With DFT-PBE, we obtain for BiHf2KO6 (#31) a density of 8.10 g/cm³, an energy above competing phases of 4 meV/atom and a cohesive energy of 6.12 eV/atom.
Calculations on YCu2BS4 (I-42m) with DFT-PBE yield a density of 4.44 g/cm³, an energy above competing phases of 50 meV/atom and a cohesive energy of 4.54 eV/atom.
Calculations on CoMnRhSb (#216) with DFT (r2SCAN) yield a density of 9.58 g/cm³, a cohesive energy of 4.31 eV/atom and a states at Fermi level of 0.19 per eV per atom.
With DFT-PBE, we obtain for HfScSi (#62) a density of 6.98 g/cm³, an energy above competing phases of 160 meV/atom, a cohesive energy of 5.58 eV/atom and a states at Fermi level of 1.19 per eV per atom.
With DFT (r2SCAN), we obtain for Gd3NOSe2 (#12) a density of 7.30 g/cm³, an energy above competing phases of 1 meV/atom and a cohesive energy of 6.04 eV/atom.
Calculations on AlMnO6Sb2 (#1) with DFT (r2SCAN) yield a density of 4.58 g/cm³, an energy above competing phases of 32 meV/atom and a cohesive energy of 4.92 eV/atom.
Calculations on P2Sr2Th (#166) with DFT-PBE yield a density of 4.68 g/cm³, an energy above competing phases of 15 meV/atom, a cohesive energy of 4.45 eV/atom and a states at Fermi level of 0.49 per eV per atom.
Calculations on Ba2CuGaMn2P4 (#115) with DFT (r2SCAN) yield a density of 5.11 g/cm³, an energy above competing phases of 23 meV/atom, a cohesive energy of 3.96 eV/atom and a states at Fermi level of 0.05 per eV per atom.
With r2SCAN+rVV10, we obtain for CsNaAu2S2 (Cm) a density of 5.79 g/cm³ and a cohesive energy of 3.38 eV/atom.
With DFT (r2SCAN), we obtain for B2C4Lu (#6) a density of 5.98 g/cm³, a cohesive energy of 6.99 eV/atom and a states at Fermi level of 0.122 per eV per atom.
With DFT-PBEsol, we obtain for LuIrBe (P63/mmc) a density of 12.83 g/cm³ and a states at Fermi level of 0.53 per eV per atom.
Calculations on CsS3Ta (#33) with DFT (r2SCAN) yield a density of 4.48 g/cm³ and a cohesive energy of 4.87 eV/atom.